Calculated properties

## YAl$_3$N$_4$ (#8), Li$_{\mathrm{Al}}$, chemically ordered alloy, 2a site, 4 N neighbors, mean bond length 1.95 Å
DFT-r2SCAN results
Bader charge of the Li atom (defect charge 0): 0.87 e
Bader charge of the Li atom (defect charge -2): 0.88 e